Computed values

Task: estimate the HSE06 result for a vacancy on the O sublattice (V_O) in rutile germanium(IV) oxide (charge +1, spin 1/2, about C2v symmetry, nucleus: Ge with 6 O at 1.87 to 1.91 Å, 3.42 Å from the atom with the most spin, mean of 4 alike) (remark: this charge is never the stable one).
Answer: quadrupole coupling eQVzz/h of ⁷³Ge 16.8 MHz, field-gradient asymmetry η 0.45, net spin on the atom (in its Voronoi cell) 0.004 electrons, net s spin on the atom (in its PAW sphere) 0.003 electrons and net p spin on the atom (in its PAW sphere) 0.002 electrons

Q: What does transition-state theory on rev-vdW-DF2//r2SCAN+rVV10 give for the reaction SiH2Cl2(g) + H* → SiH2Cl* + HCl(g) (exchange with a surface group; the two bonds swap partners) at a surface Si atom on 4H-SiC(0001):H (0.98 nm² cell) (remark: not checked against measurements)?
A: The log10 of the rate of crossing the barrier in s⁻¹ (from the gas at 1 Torr, per free site, 1100 °C) is -7.7, the log10 of the rate of crossing the barrier in s⁻¹ (from the gas at 1 Torr, per free site, 1350 °C) is -6.0 and the log10 of the rate of crossing the barrier in s⁻¹ (from the gas at 1 Torr, per free site, 1600 °C) is -4.8.

Task: estimate the RPBE on r2SCAN+rVV10 geometries result for a metal-ferroelectric-metal stack of (001)-oriented P4mm BaTiO3 and Pt(001) electrodes at zero bias (17 cation planes thick, ending in TiO2, at -2% biaxial strain, fcc Pt strained to fit the film, abrupt single-domain model) (remark: not checked against measurements; sensitive to the k-mesh; carriers spilled into the film in r2SCAN+rVV10, so barriers and fields reflect a pinned band edge, not the interface).
Answer: out-of-plane electric field in the film (negative if it opposes the polarization) -2.1 MV/cm

Q: What does LAK on r2SCAN geometries give for a Zn atom (bonded to 4 O at 1.91 to 2.06 Å) in amorphous multicomponent oxide with In, Ga and Zn cations in a mole ratio of 1:1:2 (defect-free, quenched sample 4) (remark: such values missed their lab check; a learned potential made the glass)?
A: The quadrupole coupling C_Q of ⁶⁷Zn is 15.1 MHz.

Task: estimate the BEEF-vdW on rescaled rev-vdW-DF2 geometries result for P in place of one Si atom in the top plane of the Si-terminated ZrSi2(021) surface (axes c < a < b) (remark: the same calculation in rev-vdW-DF2 missed its lab check on pure metals).
Answer: substitution energy (P taken from gaseous PH3 minus 3/2 H2, Si returned to solid Si) -1.41 eV and segregation energy (from the like site 5.6 Å deep, negative if this site is favored) -0.91 eV

Q: What does HSE06 give for monoclinic (P21/c) ZrO2 with N on 3.12% of the anion sites and H on 3.12% of the anion sites (stress-free, Zr32O60N2H2 cell) (remark: not checked against measurements)?
A: The calculated band gap (counting any defect levels) is 4.83 eV.

Q: What does r2SCAN give for an O atom (bonded to 3 In and 1 Ga; 3.72 Å from the defect) at interstitial H (charge -1; as a hydroxyl; nearest metals In at 2.4 Å, Zn at 2.5 Å, Ga at 2.6 Å, Zn at 2.9 Å and In at 3.0 Å) in amorphous InGaZnO4 (remark: not checked against measurements; a learned potential made the glass; the structure isn't a minimum in HSE06; it may ionize in a larger cell; metals trap two of the electrons, and in HSE06 such forms are almost never as stable as charge +1; without the cell's charged background, about 0.2 eV higher per unit of positive charge; with the core hole its sign may differ)?
A: The initial-state O 1s binding-energy shift (relative to its element's mean in the defect-free film) is 0.15 eV and the initial-state O 1s binding-energy shift (relative to the same atom without the defect) is 0.10 eV.

Task: estimate the rev-vdW-DF2 result for S in place of one Al atom 4.7 Å below the Al-terminated θ-CuAl2(001) surface (S relaxes off the site) (remark: this method missed its lab check on pure metals).
Answer: substitution energy (S taken from gaseous H2S minus H2, Al returned to solid Al) 0.41 eV

Q: What does PBEsol + dilute-defect thermodynamics give for an Al self-interstitial (Al_i) in gold dialuminide (Fm-3m, #225) (in an open site, not as a dumbbell, lowest such form found) (remark: not checked against measurements)?
A: The effective (Arrhenius) formation energy at 300 °C (stoichiometric crystal) is 1.31 eV, the effective (Arrhenius) formation energy at 300 °C (0.2 at.% excess Al) is 0.87 eV and the effective (Arrhenius) formation energy at 300 °C (0.2 at.% excess Au) is 1.76 eV.

Q: What does LDA give for wurtzite AlN doped with 41.7% Sc on the cation sites ((0001) film at +1% biaxial strain, one quasi-random Al28Sc20N48 cell, single domain) (remark: not checked against measurements; functionals disagree widely)?
A: The piezoelectric constant d33,f of a clamped film (along its normal) is 36.54 pm/V.

Q: What does r2SCAN on r2SCAN+rVV10 geometries give for a surface O atom (bonded to Zr, and to Zr of the adsorbate; accepting an H bond from O; 0.3 Å above the adsorbate-free surface's top heavy atom) beside the adsorbed product of the step O-H* + Zr(NEtMe)4 → O-Zr(NEtMe)3* + HNEtMe on ZrO2(-111) (monoclinic, hydroxylated, bridging OH at 4.5 nm⁻²) (coverage 0.75 per nm²) (remark: the product may have lower forms)?
A: The Bader charge of O (ground state) is -1.23 e and the Bader charge of O (with the core hole, counting its charge) is -0.77 e.

Q: What does B2GP-PLYP-D3(BJ)//ωB97X-D3(BJ) give for gaseous MnO2 (name: manganese dioxide) (remark: the doublet is spin-contaminated, so the true gap may differ much; spin-contaminated)?
A: The electronic energy of the doublet relative to the quartet is 0.16 eV.

Task: estimate the PBE0-D3(BJ) result for the gas-phase reaction SnMe3I → SnMe2I + Me.
Answer: Sn-C distance to the leaving ligand in the reactant 2.138 Å, total Wiberg-Mayer bond order to the leaving ligand 0.88, relaxed force constant of the bond that breaks 217 N/m, Bader charge on the leaving ligand in the reactant -0.35 e and electronic dissociation energy to unrelaxed fragments 322 kJ/mol

Q: What does scalar-relativistic r2SCAN give for a free pair of neutral cadmium and antimony atoms (lowest electronic state found, relative to the separate atoms) (remark: not checked against measurements)?
A: The interaction energy (0.35 Å apart) is 9158.8 eV, the interaction energy (0.4 Å apart) is 6356.7 eV, the interaction energy (0.45 Å apart) is 4616.7 eV, the interaction energy (0.5 Å apart) is 3439.4 eV, the interaction energy (0.6 Å apart) is 1957.2 eV and the interaction energy (0.7 Å apart) is 1132.1 eV.

Q: What does ωB97M-V//ωB97X-D3(BJ) give for the gas-phase dissociative ionization e⁻ + SiF3(NMe2) → SiF3 + NMe2⁺ + 2 e⁻ (remark: not checked against measurements; a ground state's spin is unsure; the ion is taken intact, though it has a lower isomer)?
A: The thermochemical threshold energy at 0 K is 13.40 eV.

Task: estimate the r2SCAN+rVV10 result for the reaction OH* + OctPO3H2 → C8H18O3P* + H2O (OctPO3H2 = octylphosphonic acid) on amorphous SiO2 with 4.1 OH/nm² (2.90 nm² cell) (remark: this method missed its lab check on barriers; one patch of a glass that a learned potential made; the slab has a lower form).
Answer: activation barrier (from the adsorbed state) 0.95 eV and transition-state energy (relative to the separated reactants) -0.85 eV